First-principles data

ωB97M-V//ωB97X-D3(BJ) predicts that I atom loss from gas-phase GaHI2⁻ to give GaHI⁻ (remark: not checked against measurements) has an energy of dissociation at 0 K of 2.31 eV.
HSE06 on r²SCAN geometries predicts that an O atom (bonded to 2 In, 1 Ga and 1 Zn; 3.91 Å from the defect) at an O vacancy holding two H (charge +2; as one H on metal and a hydroxyl; the missing O was bonded to 3 In and 1 Zn; nearest metals Zn at 1.9 Å, In at 2.1 Å, In at 2.2 Å, In at 2.4 Å and In at 3.6 Å) in amorphous phase of In-Ga-Zn-O with 4:1:1 cation stoichiometry (remark: such values missed their lab check; a learned potential made the glass) has a nuclear quadrupole coupling constant C_Q of ¹⁷O of 1.89 MHz.
optB88-vdW//rev-vdW-DF2 predicts that SiBrI2(ads) → SiBrI(ads) + I(ads) on Si-terminated tetragonal MoSi2(112) (remark: not checked against measurements) has a reaction energy for separately adsorbed reactants and products of -0.40 eV.
r²SCAN+rVV10 predicts that the reaction Si-C + CH3OH → Si-OCH3 + H-C of one molecule with one Si-C bond in hydrogenated amorphous silicon carbonitride (a-SiCN:H, 39 at.% H, Si36N22C28H54 cell) (on average for 3 bonds taken as representative) (remark: barely checked against measurements; the glass is a bond-switching model; probably about 0.2 eV too low, to judge by coupled cluster on molecules; many such bonds gave no path) has a relative TS energy ΔETS (w.r.t. the gas-phase reactant and guest-free glass) of 2.51 eV and an activation energy Ea from the lowest-energy pre-reaction state at the bond of 3.07 eV.
ωB97X-D3(BJ) gives the gas-phase reaction Si(CH3)3(N(CH3)2) + Si(OH)2(OSiH3)2 → Si(CH3)3(OSi(OH)(OSiH3)2) + HN(CH3)2 (second reactant: a molecular model of a geminal silanol; surface modeled: silica) a length of the newly formed Si–O bond in the first product of 1.67 Å, a first-product Mayer bond order for the newly created Si–O bond of 1.02, a Hirshfeld (stockholder) charge on the silicon atom at the site of reaction in the first product of 0.46 e, a r_H–N (new bond in product 2) of 1.01 Å and a Mayer's bond order for the new hydrogen-nitrogen bond in the second-listed product of 0.98.
PBEsol ΔSCF on r²SCAN geometries gives the B_Si–Na_i pair in c-silicon (charge 0, atom: B with 4 Si at 2.07 to 2.18 Å and 1 Na at 2.36 Å, part of the defect) (remark: such values missed their lab check, which had only other elements; one k-point can split like atoms by about 0.3 eV) a B 1s BE shift referenced to the boron-on-silicon defect with charge -1 of 0.65 eV.
ωB97M-V/SMD//B3LYP-D4 gives Si-F bond breaking in SiF3-F (etchant: H3PO4, solvent: water) (3 additional explicit H₂O, etchant at 1 mol L⁻¹, associative reaction path) (remark: this method missed its lab check) a gas-phase electronic contribution to the activation free energy at 25 °C of 79.1 kJ mol⁻¹, a continuum solvation correction ΔΔG_solv to the free-energy barrier at 25 °C of -13.2 kJ mol⁻¹, a ZPE contribution to ΔG‡ at 25 °C of -6.4 kJ mol⁻¹, a thermal enthalpy contribution to the Gibbs free energy of activation at 25 °C of 0.8 kJ mol⁻¹ and an entropy term (-TΔS) of the free energy barrier at 25 °C of -3.3 kJ mol⁻¹.
ωB97M-V//ωB97X-D3(BJ) predicts that the process SnF3(NH2)(g) + e⁻ → SnF2(NH2)(g) + F⁺(g) + 2e⁻ (remark: not checked against measurements) has a thermodynamic threshold (T = 0 K) of 22.07 eV.
r²SCAN+rVV10 predicts that a gain peak (mostly the C-H stretch of CH3 bonded to N; the higher in wavenumber of 2 such) in the infrared difference spectrum (after less before, reacting groups only, field normal to the surface, 20 cm-1 line width) of the step N-H* + Hf(NMe2)4 → N-Hf(NMe2)3* + HNMe2 on β-Si3N4(0001) with 6.0 NH2 and 6.0 NH per nm² (1.5 nm² cell) (remark: such values missed their lab check in r2SCAN+rVV10; the product may have lower forms) has a harmonic vibrational frequency of 3084 1/cm.
r²SCAN gives Cl at 6.9 atoms per nm² sandwiched by CsCl-type NiAl(110) on either side (bottom-up layer sequence, 0° between close-packed rows) (remark: an idealized interface) a Bader net charge per nm² of interface, Cl of -5.2 e/nm².
PBE0-D3(BJ)//ωB97X-D3(BJ) gives gaseous AlCl2(NCO) (name: dichloro(isocyanato)aluminium) (remark: not checked against measurements) a VIE of 11.02 eV, an AIE of 10.85 eV, an adiabatic electron affinity of 1.49 eV and a first VDE of the corresponding monoanion of 2.77 eV.
scalar-relativistic r²SCAN predicts that an isolated pair of neutral In and I atoms (lowest electronic state found, positive if the I end is positive) has a dipole at 0.8 Å internuclear separation of -0.59 D, a dipole at 0.9 Å internuclear separation of 0.10 D, a dipole at 1 Å internuclear separation of 1.45 D, a dipole at 1.1 Å internuclear separation of 2.15 D, a dipole at 1.2 Å internuclear separation of 2.44 D and a dipole at 1.3 Å internuclear separation of 2.54 D.